Within PBEsol, randomly placed P atoms on Si sites in MoSi2 (I4/mmm) (3.2 per 100 lattice sites, or 5% of the Si sites) is found to have a minimum P–P nearest-neighbor distance of 2.72 Å, a shortest P–Mo distance of 2.52 Å, a shortest P–Si distance of 2.58 Å, a minimum Mo–Mo nearest-neighbor distance of 3.12 Å, a shortest Mo–Si distance of 2.57 Å and a minimum Si–Si nearest-neighbor distance of 2.56 Å.